compound; space group; case; functional; mean lattice thermal conductivity at 200 K by the Boltzmann equation in a learned potential [W/(m K)]; lattice thermal conductivity in its best direction at 200 K by the Boltzmann equation in a learned potential [W/(m K)]; lattice thermal conductivity in its worst direction at 200 K by the Boltzmann equation in a learned potential [W/(m K)]; ratio of the best direction's lattice thermal conductivity to the worst's at 200 K by the Boltzmann equation in a learned potential; mean lattice thermal conductivity with one isotope of each element at 200 K by the Boltzmann equation in a learned potential [W/(m K)]; mean width of the phonons, as a share of their frequency, at 200 K by the Boltzmann equation in a learned potential [%]
Rb4AgGaS4; I222; temperature: 200; Boltzmann equation in PET-MAD, on a structure that the potential relaxed and DFT didn't; 0.69; 0.75; 0.60; 1.25; 0.69; 4.5